DFT results

At the r²SCAN on HSE06 geometries level, a Ba–vacancy defect pair (Ba_Hf–V_O) in monoclinic HfO2 (charge +1, spin 1/2, on the O site with 3 Hf at a mean 2.08 Å, about C1 symmetry, nucleus: Ba with 8 O at 2.40 to 3.35 Å, part of the defect, 2.42 Å from the atom with the most spin) (remark: this charge is never the stable one) shows a ¹³⁷Ba nuclear quadrupole coupling constant of -157 MHz and a site spin magnetisation (Voronoi-cell integration) of 0.033 electrons.